Calculated properties

LAK gives a neutral Ti-on-Al antisite (next to 8 Al and 4 Ti) in Ti4Nb3Al9 [P4/mmm] (32-atom cell) a density of electronic states g(E) within roughly 0.4 eV on either side of the Fermi level of 0.561 states/eV per atom. DFT-LDA gives InGa2Sb3 [I-4m2, tetragonal] a formation energy from the elements of -0.1 eV atom⁻¹. DFT (PBEsol) gives a Hg substitutional on Ga in Cu2InGaO4 [Pmma, orthorhombic] (site fraction 1/4) (remark: doubtful: the moment doesn't fit the electron count, so bands are partly filled on this k-mesh) a total magnetic moment per cell of 0.890 Bohr magnetons and a maximum local spin moment of 0.074 Bohr magnetons. DFT (PBE) gives a sheet of HfSe2 a valence band maximum below the vacuum level of 5.4 eV. DFT (PBEsol) gives a CoNi4Al5(110) slab [P4/mmm, tetragonal] (6.0-Å-thick slab) a specific surface energy of 1.9 J m⁻². DFT (PBE) predicts that a hafnium titanate(010) slab [P21/m, monoclinic] (7.3-Å-thick slab) has an average nearest-neighbor distance of 1.881 Å, a film thickness (nucleus to nucleus) of 6.368 Å and a closest atom–atom distance of 1.801 Å. r2SCAN+rVV10 gives a Ge substitutional on Al (5-fold site) in SrAl4 [I4/mmm, tetragonal] (Ge doping level: 12.5%) a density of electronic states g(E) within roughly 0.4 eV on either side of the Fermi level of 0.315 states/eV per atom. r2SCAN meta-GGA gives an ultrathin sheet of boron phosphide [P63/mmc, hexagonal] (thickness 1 layer) a CBM depth below vacuum of 4.2 eV. r2SCAN meta-GGA gives V3Sb2 [R-3m, rhombohedral] a formation energy from the elements of -0.2 eV atom⁻¹. PET-OMat-S (machine-learned potential) gives a sheet of Ta2NbSnTe4Se4 a formation energy from the elements of -0.4 eV atom⁻¹. DFT (PBEsol) predicts that a strontium subnitride(11-20) slab [R-3m, rhombohedral] (9.5-Å-thick slab) has an average nearest-neighbor distance of 2.406 Å, a film thickness (nucleus to nucleus) of 7.644 Å and a closest atom–atom distance of 2.325 Å. DFT (PBEsol) gives an Ag2GeS3(100) slab [Cmc21, orthorhombic] (5.8-Å-thick slab) a CBM depth below vacuum of 4.2 eV. DFT-LDA predicts that a SiSn(010) slab [Amm2, orthorhombic] (8.4 Å slab, dangling bonds saturated with H) has a valence band maximum below the vacuum level of 4.6 eV. DFT (PBEsol) predicts that InGaN2 [Cm, monoclinic] has a cell parameter a of 12.33 Å, a cell parameter along the b axis of 3.347 Å, a lattice constant c of 5.840 Å, a volumetric mass density of 6.621 g/cc, an average nearest-neighbor distance of 1.999 Å and a conventional unit-cell parameter β of 117.8 deg. r2SCAN meta-GGA gives Pt3ZnO6 [Cmmm, orthorhombic] a cell parameter a of 7.125 Å, a cell parameter along the b axis of 9.959 Å and a lattice constant c of 3.183 Å. HSE06@PBE predicts that a Zn2CdS3(100) slab [Cmc21, orthorhombic] (11.9-Å-thick slab) has a theoretical electronic band gap of 3.3 eV.